DFT results

ensemble Monte Carlo (on r2SCAN's valleys corrected by HSE06) predicts that ordered Sr0.25Ca0.75O (Cmmm, orthorhombic) (bands: hse06, direction: fastest, kelvin: 300, field: 300, length: 50) has a MC-simulated electron mobility μn along the applied field of 63 cm²/Vs. ensemble Monte Carlo (on r2SCAN's valleys corrected by HSE06) gives CaZnSe2 (Pmn21) a MC-simulated electron mobility μn along the applied field of 87 cm²/Vs, an electron ⟨E⟩ at 100 kV/cm of 0.078 eV, a mean electron velocity over the first 50 nm of travel (E = 100 kV/cm) of 0.72 10⁷ cm/s and an electron drift velocity at 100 kV/cm of 0.76 10⁷ cm/s. ensemble Monte Carlo (on r2SCAN's valleys corrected by HSE06, with an input set by hand) predicts that Cu3Se2TaTe2 (Cmm2, orthorhombic) (bands: hse06, direction: fastest, kelvin: 300, field: 100, length: 50, mass: 1.1) (remark: with an input chosen by hand) has a MC-simulated electron mobility μn along the applied field of 29 cm²/Vs. ensemble Monte Carlo (on r2SCAN's valleys corrected by HSE06, with an input set by hand) gives pyrochlore Lu2O7Ti2 (bands: hse06, direction: fastest, kelvin: 300, field: 300, length: 50, mass: 1.75) (remark: with an input chosen by hand, with imaginary phonons left out) a MC-simulated electron mobility μn along the applied field of 11 cm²/Vs. ensemble Monte Carlo (on r2SCAN's valleys corrected by HSE06) gives AgAl3As2Te2 (Fmm2) (bands: hse06, direction: fastest, kelvin: 300, field: 100, length: 50) (remark: with couplings borrowed from higher states) a MC-simulated electron mobility μn along the applied field of 990 cm²/Vs.